Calculated properties

Compound & Symmetry & Case & Functional & Density of states within about 0.2 eV of the Fermi level [states/eV per atom] \\
\hline
LaIr$_2$Zn$_2$ & I4/mmm, tetragonal & +5.4% shear strain between [100] and [001] & PBEsol+SOC & 0.513 \\